PBE0@PBE run on YAlO₃ in No. 167 finished: computed electronic band gap = 7.7 eV
DFT-HSE06 run on Y3Sc4InN8 in Pmmm finished: computed electronic band gap = 1.2 eV
DFT-PBE run on MnPdPtNi in No. 47, at 4 GPa finished: computed electronic band gap = 0.0 eV
LDA (VWN) run on ordered WS₁.₅Se₀.₅, nanosheet finished: computed electronic band gap = 1.8 eV